DFT results

Q: What does r2SCAN give for the V_W–C complex in tungsten silicide (space group I4/mmm, No. 139) (C next to 5 Si)?
A: The vibrational energy ħω of C in the fixed host (lowest of three modes) is 69 meV, the vibrational energy ħω of C in the fixed host (middle of three modes) is 69 meV and the vibrational energy ħω of C in the fixed host (highest of three modes) is 92 meV.

Q: What does rev-vdW-DF2 give for the band of the bend of OH bonded to Si (mixed with the Si-O stretch of OH bonded to Si; motion of the slab's own bonds; one mode per cell) at the reacting site after the step O-H* + O-Ru(EtCp)* → (O)2Ru* + EtCpH (earlier: Ru(EtCp)(dmpd) binds at O-H and loses dmpd as Hdmpd; dmpd = 2,4-dimethylpentadienyl) on amorphous SiO2 with 4.1 OH per nm² (1.5 nm² cell) (remark: not checked against measurements; one small patch, and a learned potential made the glass; the product may have lower forms)?
A: The infrared intensity (per cell, field normal to the surface) is 66 km/mol.

Q: What does DD-PBE0 give for interstitial Cl in amorphous In-Ga-Zn oxide (In:Ga:Zn = 1:1:2) (mean over sites) (remark: a learned potential made the glass; not checked against measurements; a lower hop is often missed; one hop doesn't show how mobile it is)?
A: The lowest single-hop barrier (charge -1, Cl moves to another place) is 1.53 eV.

Q: What does PBEsol ΔSCF on r2SCAN+rVV10 geometries give for a surface Hf atom (bonded to 4 O, and to Cl of the adsorbate; 0.8 Å below the adsorbate-free surface's top heavy atom) beside intact adsorbed AlMe2Cl on bare monoclinic HfO2(001) (coverage 0.95 per nm²) (remark: its lab check passed, but had no case like this; the surface is metastable, as it has a lower form; a bond of the surface opens; less sure for a transition metal in a compound)?
A: The core-level Hf 4f7/2 binding-energy shift (relative to the substrate's own line) is 0.03 eV.

Q: What does rev-vdW-DF2 give for SiCl₄* on Si-precovered Ni-terminated δ-Ni₂Si(100) (cell axes ordered b < a < c, 13.4 Si per nm²) (1.05 nm² cell) (remark: this method missed its lab check on clean surfaces; it binds differently on the clean surface)?
A: The change in adsorption energy from the clean surface (positive if weaker) is 0.51 eV.

Q: What does HSE06//r2SCAN+rVV10 give for F/GaAs(110) with 11.8 F atoms nm⁻² adsorbed on the originally clean surface (1.35 nm² cell) (remark: a rebuilt layer, which a real surface needn't reach; r2SCAN+rVV10 missed its lab check on level shifts)?
A: The highest occupied level of the slab's upper half (relative to vacuum) is -7.22 eV and the lowest unoccupied level of the slab's upper half (relative to vacuum) is -5.29 eV.

Q: What does HISS give for (V_O + H) near the interface of amorphous SiO₂ with overlying monoclinic HfO₂(001) (1.5 Å into the monoclinic HfO2 from interface 1) (remark: one site in one model; the defect moves or rebonds away from this site; the passivant doesn't stay bonded at the defect; its depth differs with its charge; not checked against measurements)?
A: The passivation reaction energy (negative if exothermic) exchanging atoms with H2 molecules (Fermi level at mid-gap of monoclinic HfO2) is -0.10 eV.

Task: estimate the r2SCAN ΔSCF result for an In atom (with a share of the trapped electrons; neighbours O at 2.09, 2.13, 2.16 and 2.33 Å; nearest metal In at 3.02 Å; 4.16 Å from the defect) at interstitial H (charge -1; as a hydroxyl; nearest metals Ga at 2.3 Å, In at 2.6 Å, In at 2.7 Å, Ga at 2.7 Å and Ga at 2.7 Å) in amorphous In-Ga oxide (In:Ga = 1:1) (remark: not checked against measurements; a learned potential made the glass; metals trap two of the electrons, and in HSE06 such forms are almost never as stable as charge +1; includes a lasting rearrangement of the glass; without the cell's charged background, about 0.2 eV higher per unit of positive charge).
Answer: core-level In 3d binding-energy shift (relative to its element's mean in the defect-free film) -0.48 eV

Task: estimate the r2SCAN ΔSCF result for an O atom (neighbours Ga at 1.86 Å (which has 4 O), Ga at 1.86 Å (4 O), Ga at 2.08 Å (5 O), Zn at 2.38 Å (4 O); 3.11 Å from the defect) at an O vacancy holding one H (charge -1; as H on metal; the missing O was bonded to 1 In, 1 Ga and 1 Zn; nearest metals Zn at 2.2 Å, Ga at 2.2 Å, In at 2.5 Å, Ga at 2.8 Å and Zn at 3.1 Å) in amorphous oxide with a metal composition of In:Ga:Zn = 1:4:1 (remark: not checked against measurements; a learned potential made the glass; it may ionize in a larger cell; metals trap two of the electrons, and in HSE06 such forms are almost never as stable as charge +1; without the cell's charged background, about 0.2 eV higher per unit of positive charge).
Answer: core-level O 1s binding-energy shift (relative to its element's mean in the defect-free film) 0.47 eV

Task: estimate the r2SCAN+rVV10 on rev-vdW-DF2 geometries result for an ordered monolayer of the aminosilane C12H29NSi (O-H* + R-SiMe2(NMe2) → O-SiMe2R* + HNMe2, R = octyl) on Si(111), with one OH on each top Si atom (remark: not checked against measurements; a small difference, which magnifies errors).
Answer: reaction energy per added molecule (on going from 2.23 to 2.61 per nm², negative if favourable) -1.4 eV

Q: What does optB88-vdW//rev-vdW-DF2 give for the reaction HCOOH* → HCO* + OH* on Ru(10-15) precovered with 1.2 dmpd per nm² (1.69 nm² cell, dmpd: 2,4-dimethylpentadienyl) (remark: not checked against measurements)?
A: The reaction energy (each species adsorbed separately) is -0.92 eV.

Task: estimate the transition-state theory on PBEsol result for a single Mo adatom at an Ni-substituted close-packed step of Mo(110), with every second edge atom replaced by Ni (remark: the same calculation in r2SCAN+rVV10 missed its lab check on barriers; the adatom is metastable, as it's lower once it enters or rearranges the surface; the added element's arrangement is assumed; the prefactor is assumed, and may be tenfold off).
Answer: rate per path of descending the step by exchange (25 °C) 2.3e+06 s⁻¹, rate per path of descending the step by exchange (100 °C) 3.6e+07 s⁻¹, rate per path of descending the step by exchange (250 °C) 8.5e+08 s⁻¹ and rate per path of descending the step by exchange (400 °C) 4.8e+09 s⁻¹

Task: estimate the HSE06 on r2SCAN geometries result for ZnO (hexagonal, P63mc) with 2.78% As occupancy on the Zn site (1.2×10²¹ cm⁻³) (periodic array of neutral dopants, at the undoped r2SCAN lattice, site symmetry m, no spin-orbit coupling) (remark: not checked against measurements).
Answer: theoretical band gap of the undoped host 2.514 eV

Q: What does rev-vdW-DF2 give for an ordered monolayer of the phosphonic acid C11H23O3P (R-PO(OH)2 → RPO3H* + H*, R = undec-10-enyl, H* on a surface anion) on clean monoclinic ZrO₂(-111) (4.51 molecules per nm², 2 per cell) (remark: a proton has passed between the heads, so the equation gives their average form)?
A: The number of gauche bonds in the tails is 0 per cell, the mean number of bonds to the surface is 1.5 per molecule and the mean bond length from the molecule's O to the surface's Zr is 2.18 Å.

Task: estimate the RPBE result for a single gold adatom at a close-packed step of Ir(100) (remark: the same calculation in r2SCAN+rVV10 missed its lab check on metal adatoms).
Answer: adsorption energy at the step's foot, from the free atom (negative if bound) -3.008 eV

Q: What does LAK on r2SCAN geometries give for an O atom (bonded to 2 In and 1 Zn; to 3 In and 1 Zn without the defect; 3.25 Å from the defect) at interstitial H (charge +1; as a hydroxyl; nearest metals Zn at 2.5 Å, In at 2.7 Å, Zn at 3.0 Å, Zn at 3.1 Å and Ga at 3.4 Å) in low-density amorphous InGaZnO₄ (5.24 g/cm³) (remark: such values missed their lab check; a learned potential made the glass; includes a lasting rearrangement of the glass)?
A: The quadrupole coupling C_Q of ¹⁷O is 3.92 MHz.